bare Cu(111), surface Cu atom (bonded to 9 Cu, and to Mo of the adsorbate; 0.2 Å below the adsorbate-free surface's top heavy atom) beside intact adsorbed MoO2Cl2, coverage 1.14 per nm² by PBEsol ΔSCF on r2SCAN+rVV10 geometries (remark: its lab check passed, but had no case like this; partly dissociated, with a bond stretched by over 18%; at best metastable, as a reacted form is lower) => binding energy E_b of the copper 2p3/2 level with respect to the Fermi energy after calibration to one experimental line 933.04 eV, ΔE_B(Cu 2p3/2) relative to the substrate line 0.23 eV